DFT results

PbGe2Si5 (Pmm2) by r²SCAN -> longest Pb–X distance (X = first-shell neighbor) 2.605 Å